Computed values

gallium arsenide in F-43m, ordered substitutional alloy with Sc occupying 1/8 of the Ga sites, neutral Ga7ScAs8 cell of symmetry F-43m / DFT-PBEsol / average cell edge a reduced to the host unit cell: 5.722 Å
silicon in Fd-3m, ordered substitutional alloy with C occupying 1/8 of the Si sites, neutral Si7C cell of symmetry P-43m / DFT-r2SCAN / average cell edge a reduced to the host unit cell: 5.169 Å / (V_alloy − V_host) per C atom: -22.9 Å^3
carbon in Fd-3m, ordered substitutional alloy with Sn occupying 1/16 of the C sites, neutral C15Sn cell of symmetry F-43m / RPBE / average cell edge a reduced to the host unit cell: 3.847 Å
aluminum nitride in P63mc, ordered substitutional alloy with B occupying 1/6 of the Al sites, wurtzite structure, neutral Al5BN6 cell of symmetry P31m / DFT-PBEsol / average cell edge a reduced to the host unit cell: 3.030 Å / c_avg (host-cell basis): 4.833 Å